First-principles data

Calculations on gaseous InBrF2 with ωB97X-D3(BJ) yield an electric dipole moment of 1.68 D.

Calculations on a surface O atom (bonded to 2 Al, and to Al of the adsorbate; level with the adsorbate-free surface's top heavy atom; one of 2 alike) beside the adsorbed product of the step (O)2AlMe* + H2O → (O)2Al(OH)* + CH4 (earlier: AlMe3 monomer binds at O-H and loses Me as CH4, then the grafted group loses Me as CH4 to another O-H) on surface-hydroxylated (0001) α-Al2O3 (areal density of bridging OH = 15.3 nm⁻²) (coverage 0.73 per nm²) with r2SCAN on r2SCAN+rVV10 geometries (remark: the product may have lower forms) yield a Bader charge on O in the ground state of -1.65 e, a final-state partial charge on O from Bader analysis, including the charge of the core hole of -0.93 e and a peak-to-peak variation of the initial-state oxygen 1s shift among like atoms of 0.09 eV.

Calculations on the etch step (*O)SiF3 + CF2(g) → SiF3-CF2-*O (CF2 inserting into the Si-O back bond; once the site has reacted with 2 HF) on amorphous SiO2 with 4.1 F per nm² (at a site with one Si that starts bonded to F at 1.56, F at 1.57, F at 1.57 and O at 1.60 Å, whose 1.60 Å bond breaks, 1.45 nm² cell) with HSE06-D3(BJ)//r2SCAN+rVV10 with a ωB97M-V cluster correction (remark: not checked against measurements; one patch of a glass that a learned potential made; one site of one small amorphous model; the surface is metastable, as it has a lower form) yield a ΔE_ads prior to reaction (< 0 when bound) of -0.23 eV and a reaction energy from separated reactants to product of -0.16 eV.

Calculations on a C atom (in C12H9Co2O6; bonded to C and 2 Co, and to 2 Ru of the surface) of reacted dicobalt hexacarbonyl tert-butylacetylene (split into C12H9Co2O6 (on O and Ru) and H (on Ru)) on (2×2)-O/Ru(0001) (0.25 ML, hcp hollow) (coverage 0.57 per nm²) with r2SCAN ΔSCF on r2SCAN+rVV10 geometries (remark: not checked against measurements; other products may be lower) yield a core-level C 1s binding-energy shift (relative to C bonded to H, C and 2 Co in gaseous CCTBA, after adding the adsorbate-free surface's work function) of -1.06 eV, an initial-state part of the C 1s shift (relative to C bonded to H, C and 2 Co in gaseous CCTBA, after adding the adsorbate-free surface's work function) of 1.22 eV and a final-state (screening) part of the C 1s shift (relative to C bonded to H, C and 2 Co in gaseous CCTBA, after adding the adsorbate-free surface's work function) of -2.28 eV.

With rev-vdW-DF2, we obtain for the reaction AlH3(N(CH3)3)* → AlH2(N(CH3)3)* + H* on Ir(111) precovered with 2.5 Me-amd per nm² (1.61 nm² cell, Me-amd: N,N'-dimethylacetamidinate) (remark: this method missed its lab check on clean surfaces' barriers) an E_a,app (from the gas-phase reactant) of -3.12 eV.

With PBEsol on r2SCAN+rVV10 geometries, we obtain for rutile-phase TiO2 with 3 boron substituted for titanium and 1 interstitial boron for every 12 formula units (lowest arrangement found, stress-free, space group P1, the ideal rutile cell's axes a ≤ b) (remark: this method missed its lab check; the rutile cell is partly reconstructed; the rutile cell can't hold a distortion that may lower it) an electronic dielectric constant along a of 5.86, a clamped-ion permittivity along the b axis of 5.55 and a clamped-ion dielectric constant in the c direction of 6.43.

With ωB97M-V//r2SCAN+rVV10, we obtain for the reaction In* + F* + Hdmae(g) → In(dmae)* + HF(g) (dmae = 2-dimethylaminoethoxide) at a top In atom (originally bonded to 3 O and 3 F) on fluorinated bixbyite In2O3(111) with 3.4 F/nm² (1.78 nm² cell) (remark: not checked against measurements) a ΔE_rxn for the ligand-uptake step of -0.79 eV.

Calculations on the band of the Hf-O stretch of OH bonded to two Hf (one mode per cell) at the reacting site before the step O-H* + O-HfCl3* → (O)2HfCl2* + HCl (earlier: HfCl4 binds at O-H and loses Cl as HCl) on amorphous HfO2 with 6.7 OH per nm² (1.2 nm² cell) with PBEsol (remark: such values missed their lab check in r2SCAN+rVV10; one small patch, and a learned potential made the glass; less sure, as it couples to atoms that were held) yield a ν̃_harm of 534 cm-1.